r2SCAN with HSE06 band edges gives Rh2Se4Zn in Fd-3m a p-type doping limit above the VBM of 0.08 eV and an n-type pinning energy below the conduction band minimum of 0.09 eV.